Computed values

r2SCAN meta-GGA run on Ag2Mo2O7 in P-1, Hg substituting for Ag (5-fold site), 1 in 8 (remark: doubtful: the result may have an error that comes from the set-up or the analysis) finished: average distance from the impurity site to the 5 nearest atoms = 2.455 Å
HSE06 hybrid DFT run on (100) MnPd10 surface in C2/m, 13.4 Å film (remark: doubtful: it includes the strain energy of another functional's geometry) finished: E_surf = 1.56 J/m2
r2SCAN meta-GGA run on AlBiTaNbO8 in P2 finished: mean Bi–neighbor distance (6 nearest neighbors) = 2.298 Å, mean Al–neighbor distance (6 nearest neighbors) = 1.986 Å
r2SCAN meta-GGA run on KRbReBr6 in F-43m (remark: not the ground state) finished: E_form = -1.35 eV per atom